DFT-LDA predicts that Hf3Zr4Ge [Pmm2] (on the lattice of Hf3Zr4Sn) has a D(E) averaged from about 0.2 eV below to about 0.2 eV above EF of 1.072 states/eV per atom.
GGA-PBEsol gives GePbCSn [Pmm2] a D(E) averaged from about 0.2 eV below to about 0.2 eV above EF of 0.285 states/eV per atom and an average band velocity magnitude at EF of 6.445 10⁵ m/s.
DFT-LDA gives MoReSe4 [#187] a D(E) averaged from about 0.2 eV below to about 0.2 eV above EF of 0.568 states/eV per atom and a maximum site-projected spin moment of 0.002 μB.
GGA-PBE gives ZrSeTe [#187] (remark: doubtful) a D(E) averaged from about 0.2 eV below to about 0.2 eV above EF of 0.395 states/eV per atom.
r²SCAN predicts that IrWO5 [#38] (-0.8% (001) biaxial strain) has a D(E) averaged from about 0.2 eV below to about 0.2 eV above EF of 0.228 states/eV per atom, a strain-induced change in total energy of 3.518 meV per atom and a mean biaxial stress (tension positive) of -5.106 GPa.
GGA-PBE gives MnFePtCo5 [#47] a D(E) averaged from about 0.2 eV below to about 0.2 eV above EF of 1.195 states/eV per atom, a spin polarization ratio near the Fermi energy of -43.00 % and a maximum site-projected spin moment of 3.061 μB.
RPBE+D3 predicts that SrAl2PbO6 [#123] (at 16 gigapascals) has a D(E) averaged from about 0.2 eV below to about 0.2 eV above EF of 0.397 states/eV per atom.
PBE+D3(BJ) predicts that ZrReS3Te [#156] (at the lattice parameters of MoReS3Te) has a D(E) averaged from about 0.2 eV below to about 0.2 eV above EF of 0.971 states/eV per atom.